awaruite (Ni3Fe), (111) face, 8.1 Å thin film by WC → net magnetic moment μ 1.17 μ_B/atom
CoSi2 (cobalt disilicide), thin (111)-oriented layer, approx. thickness 12 Å, V instead of the outermost Si by LDA → net magnetic moment μ 0.00 μ_B/atom
L12 PtNi3 (Pm-3m), (111) surface, 4.2 Å film by GGA-PBE (remark: doubtful) → net magnetic moment μ 0.65 μ_B/atom
Cr2SbTe(11-20) surface (#187), 6.0 Å thin film by GGA-PBEsol → net magnetic moment μ 1.62 μ_B/atom
Zr2Ag, thin (001)-oriented layer, approx. thickness 12 Å, Ti instead of the outermost Zr by optB86b-vdW → net magnetic moment μ 0.61 μ_B/atom
Heusler MnCo2Si(110) surface, 5.9 Å thin film by GGA-PBEsol → net magnetic moment μ 1.05 μ_B/atom
FePt2Hg(110) surface (#123), 6.1 Å thin film by LDA → net magnetic moment μ 0.95 μ_B/atom
alpha-elemental iron by r²SCAN → net magnetic moment μ 2.66 μ_B/atom [expt.: saturation moment per atom 2.2 μB (bcc, 0 K)]
L10 NiPd (P4/mmm), (110) surface, 9.4 Å film by GGA-PBEsol → net magnetic moment μ 0.56 μ_B/atom
Sb2MnFeO6 (#146) by LDA (remark: not the ground state) → net magnetic moment μ 0.71 μ_B/atom
LaMn2Si2 (I4/mmm), (101) surface, 7.4 Å film by LDA → net magnetic moment μ 0.90 μ_B/atom
MnO (manganese monoxide), thin (001)-oriented layer, approx. thickness 11 Å, Fe instead of the outermost Mn by PW91 → net magnetic moment μ 2.12 μ_B/atom